Calculations on TS1 for Nb–O cleavage by HCl in the Nb₂O₅ cluster model NbO(OH)₂-ONbO(OH)₂ in aqueous solution (3 further explicit waters, etchant at 1 mol/L, its parts already together, a path on which the metal first binds the new group; at this point: Nb-Cl forms) with ωB97M-V/SMD//B3LYP-D4 yield a WBI(Nb–O_leaving) of 0.68 and a Wiberg bond index of the forming Nb–Cl bond of 0.08.